DFT results

r2SCAN+rVV10 predicts that triclinic C$_{18}$H$_{10}$Ca$_2$CuO$_{14}$ in P-1 has a d$_{NN}$(H–O) of 0.97 Å, a d$_{NN}$(H–C) of 1.08 Å, a d$_{NN}$(C–O) of 1.24 Å, a nearest-neighbour C–C distance of 1.39 Å, a d$_{NN}$(Cu–O) of 1.95 Å and a d$_{NN}$(Ca–O) of 2.27 Å.
r2SCAN+rVV10 predicts that triclinic C$_{13}$H$_{19}$ClO$_3$ in P-1 has a d$_{NN}$(H–O) of 0.97 Å, a d$_{NN}$(C–H) of 1.09 Å, a d$_{NN}$(C–O) of 1.22 Å, a nearest-neighbour C–C distance of 1.49 Å and a d$_{NN}$(C–Cl) of 1.83 Å.
r2SCAN predicts that hexagonal Co$_5$Ni in P-62m has a nearest-neighbour Co–Co distance of 2.46 Å and a d$_{NN}$(Co–Ni) of 2.46 Å.
r2SCAN+rVV10 predicts that trigonal ordered MoTe$_{0.5}$SeS$_{0.5}$ in P3m1 has a d$_{NN}$(Mo–S) of 2.44 Å, a d$_{NN}$(Mo–Se) of 2.53 Å and a d$_{NN}$(Mo–Te) of 2.69 Å.